Computed values

the (011̄1) Ba₃Zr₂TiO₉ surface [P3̄m1] (terminated by Ba₃O₃ over Zr₂TiO₆, from the bulk band edges) was studied in HSE, where its E_vac − E_VBM equals 4.35 eV.
A (011) slab of Hf(SeO₃)₂ (hafnium selenite) [P2₁/c] (terminated by O over Se and O, from the bulk band edges) was studied in HSE, where its E_vac − E_VBM equals 8.94 eV.